First-principles data

Task: estimate the WC result for CdTiO3 in I4/mcm.
Answer: hole mass (harmonic mean over directions) 1.785 m_e

Task: estimate the DFT-r2SCAN result for Al4B3P7 in Imm2.
Answer: hole mass (harmonic mean over directions) 0.320 m_e, shear modulus (Hill average) 77.53 GPa, Young's modulus (Hill average) 189.2 GPa, Poisson's ratio (Hill average) 0.221 and Vickers hardness (empirical estimate) 11.71 GPa

Task: estimate the SCAN+rVV10 result for paratellurite (TeO2).
Answer: hole mass (harmonic mean over directions) 2.820 m_e and median energy of the optical transitions 6.272 eV

Q: What does WC give for wurtzite ZnTe in P6_3mc, no. 186?
A: The hole mass (harmonic mean over directions) is 0.220 m_e.
In experiments on ZnTe (F-43m), the hole mass is 0.65 m_e (298 K).

Task: estimate the DFT-r2SCAN result for CoMn2TiO6 in R3, no. 146 (remark: doubtful).
Answer: hole mass (harmonic mean over directions) 2.570 m_e

Task: estimate the DFT-PBEsol result for Ga2Al3AsSb4 in Cm, no. 8 (-1% [010] uniaxial strain).
Answer: hole mass (harmonic mean over directions) 0.107 m_e, energy relative to the unstrained cell 0.748 meV/atom and uniaxial stress, positive in tension -0.837 GPa

Task: estimate the DFT-r2SCAN result for Pb5S2SeTe2 in I4mm, no. 107 (P = 1 GPa).
Answer: hole mass (harmonic mean over directions) 0.232 m_e

Q: What does vdW-DF2 give for Sn6SSeTe4 in P-3m1, no. 164 (remark: doubtful)?
A: The hole mass (harmonic mean over directions) is 0.090 m_e.